gaseous FeCl2 was studied in PBE0-D3(BJ), where its Fe-Cl bond length (central atom to ligand) equals 2.129 Å, its q(Fe) of the central atom, IAO equals 1.23 e and its QTAIM charge on the central Fe equals 1.25 e. gaseous FeCl2(CO)2⁺ (sextet, cation of: dicarbonyldichloroiron) was studied in ωB97X-D3(BJ) (remark: a ground state's spin is unsure), where its Fe(center)–Cl(ligand) distance equals 2.083 Å, its Fe(center)–C(ligand) distance equals 2.226 Å, its θ_C-Fe-C equals 108 deg, its C–Fe–Cl angle equals 106 deg and its θ_Cl-Fe-Cl equals 125 deg.